DFT results

Crystal & Symmetry & Case & Theory & Remark & Distance from the P atom to its nearest neighbour, Al (charge +1) [Å] & Displacement of the P atom from the lattice site (charge +1) [Å] & Distance from the P atom to its nearest neighbour, Al (charge 0) [Å] & Displacement of the P atom from the lattice site (charge 0) [Å] \\
\hline
InAl$_7$N$_8$ & Cm, no. 8 & P on the N site ($\mathrm{P_{N}}$), ordered compound, not a random alloy, Wyckoff site 2a, 4 × Al at d$_{avg}$ = 1.94 Å & DFT-r2SCAN & this charge state isn't settled & 2.25 & 0.04 & 2.22 & 0.06 \\